Simulation summary

## tetragonal Li2ZnGeSe4 [No. 121]
HSE06 results
calculated band gap: 2.32 eV
experiment: Li2ZnGeSe4 (monoclinic, Pc): band gap 1.86 eV

## trigonal CaPbTeO6 [No. 149], on the lattice of SrPbTeO6
HSE06 results
remark: doubtful
hole mass (harmonic mean over directions): 5.513 m_e

## monoclinic Cd5ZnS4TeSe [No. 6]
PBEsol results
energy of formation: -0.57 eV per atom

## rhombohedral ordered Sn0.4Si0.2Ge0.4 [No. 160], +2.4% biaxial strain in the (0001) plane, other dimensions held
r²SCAN results
density of states within about 0.2 eV of the Fermi level: 0.063 states/eV per atom
energy relative to the unstrained cell: 12.41 meV/atom
mean in-plane stress, positive in tension: 3.048 GPa